Calculated properties

According to r2SCAN meta-GGA, Br5 In2 K3 (No. 139) (ε_biax = -1.2% in the (100) plane) has an elastic strain energy of 1.028 meV atom⁻¹ and an average in-plane stress (tensile positive) of -0.353 GPa. At the r2SCAN+D4 level, Au2 Lu1 (No. 191) (+3.6% axial strain in the [0001] direction) (remark: doubtful) shows an elastic strain energy of 8.750 meV atom⁻¹. According to PET-OMat-S (machine-learned potential), V3Ta5 (P4/mmm) (+1% biaxial strain in the (001) plane) has an elastic strain energy of 1.717 meV atom⁻¹ and an average in-plane stress (tensile positive) of 1.670 GPa. According to MACE-MPA-0 (machine-learned potential), U3RuRh2Sn3 (P-6) (+1% biaxial strain in the (0001) plane) has an elastic strain energy of 1.748 meV atom⁻¹ and an average in-plane stress (tensile positive) of 1.297 GPa.